Calculated properties

A Zn atom (bonded to 4 O; 3.66 Å from the defect) at an O vacancy (charge 0; the missing O was bonded to 3 In and 1 Ga; nearest metals In at 1.5 Å, In at 2.1 Å, Ga at 2.5 Å, In at 2.8 Å and Ga at 3.5 Å) in amorphous InGaZnO4 was studied in LAK on r²SCAN geometries (remark: such values missed their lab check; a learned potential made the glass), where its quadrupole coupling C_Q of ⁶⁷Zn equals 17.9 MHz.